Simulation summary

At the LAK on r2SCAN geometries level, an O atom (bonded to 2 In, 1 Ga and 1 Zn; 2.51 Å from the defect) at an O vacancy holding two H (charge 0; as two H on metals; the missing O was bonded to 2 In, 1 Ga and 1 Zn; nearest metals In at 2.0 Å, In at 2.2 Å, Ga at 2.3 Å, Zn at 2.8 Å and Ga at 3.3 Å) in amorphous In-Ga-Zn oxide (In:Ga:Zn = 3:1:2) (remark: such values missed their lab check; a learned potential made the glass; includes a lasting rearrangement of the glass) shows a ¹⁷O NMR quadrupolar coupling parameter C_Q of -1.92 MHz.
At the LAK on r2SCAN geometries level, an O atom (bonded to 4 In at 2.06 to 2.43 Å) in amorphous In-Ga mixed oxide with a molar In-to-Ga ratio of 2:1 (defect-free quenched configuration #4) (remark: such values missed their lab check; a learned potential made the glass) shows a ¹⁷O NMR quadrupolar coupling parameter C_Q of -4.04 MHz.
According to LAK on r2SCAN geometries, an O atom (bonded to 3 Ga and 1 Zn; 3.45 Å from the defect) at an O vacancy with one H 2.4 Å away (charge -1; as H on metal; the missing O was bonded to 3 Ga; the metals nearest to the vacant site are Ga at 1.4 Å, Zn at 2.0 Å, Ga at 2.3 Å, Zn at 3.0 Å and Ga at 3.2 Å) in amorphous In-Ga-Zn-O (In:Ga:Zn = 1:2:1) (remark: such values missed their lab check; a learned potential made the glass; metals trap two of the electrons, and in HSE06 such forms are almost never as stable as charge +1; the sign means little, as η is near 1) has a ¹⁷O NMR quadrupolar coupling parameter C_Q of -2.12 MHz.
At the r2SCAN with semicore states level, an O atom (bonded to 3 In and 1 Zn at 1.95 to 2.23 Å) in amorphous In-Ga-Zn-O (In:Ga:Zn = 1:1:2) (defect-free quenched configuration #8) (remark: such values missed their lab check; a learned potential made the glass) shows a ¹⁷O NMR quadrupolar coupling parameter C_Q of -1.75 MHz.
According to r2SCAN with semicore states, an O atom (bonded to 3 In at 2.07 to 2.12 Å) in amorphous In-Ga mixed oxide with a molar In-to-Ga ratio of 3:1 (defect-free quenched configuration #6) (remark: such values missed their lab check; a learned potential made the glass) has a ¹⁷O NMR quadrupolar coupling parameter C_Q of 4.29 MHz.
According to LAK on r2SCAN geometries, an O atom (bonded to 4 Zn; 2.74 Å from the defect) at an O vacancy with one H 2.9 Å away (charge -1; as H on metal; the missing O was bonded to 4 Zn; the metals nearest to the vacant site are Zn at 1.1 Å, Zn at 1.6 Å, Zn at 2.2 Å, Zn at 3.2 Å and Zn at 3.3 Å) in amorphous In-Ga-Zn-O (In:Ga:Zn = 1:1:4) (remark: such values missed their lab check; a learned potential made the glass; metals trap two of the electrons, and in HSE06 such forms are almost never as stable as charge +1; includes a lasting rearrangement of the glass) has a ¹⁷O NMR quadrupolar coupling parameter C_Q of 3.09 MHz.
According to r2SCAN, an O atom (bonded to 3 Ga; 3.23 Å from the defect) at an O vacancy holding one H (charge +1; as H on metal; the missing O was bonded to 1 In and 2 Ga; nearest metals Ga at 1.9 Å, Ga at 2.1 Å, In at 2.2 Å, Ga at 3.6 Å and Ga at 3.6 Å) in amorphous In-Ga mixed oxide with a molar In-to-Ga ratio of 1:5 (remark: such values missed their lab check; a learned potential made the glass) has a ¹⁷O NMR quadrupolar coupling parameter C_Q of 5.25 MHz and an electric-field-gradient (EFG) asymmetry η of 0.33.
According to HSE06 on r2SCAN geometries, an O atom (bonded to 2 In and 1 Ga; 3.51 Å from the defect) at an O vacancy (charge +2; the missing O was bonded to 2 In, 1 Ga and 1 Zn; nearest metals In at 2.3 Å, In at 2.3 Å, Ga at 2.3 Å, Zn at 2.4 Å and Ga at 3.6 Å) in amorphous In-Ga-Zn oxide (In:Ga:Zn = 3:2:1) (remark: such values missed their lab check; a learned potential made the glass; includes a lasting rearrangement of the glass) has a ¹⁷O NMR quadrupolar coupling parameter C_Q of 4.85 MHz.